Lu2F3Cl3 (space group P-6m2) / HSE06 / computed band gap 5.93 eV
cubic TiBaO3 / HSE06 / computed band gap 3.02 eV; vs lab value: band gap = 3.41 eV (thermal gap from high-temperature equilibrium conductivity (above 600 C), conductivity minimum vs PO2)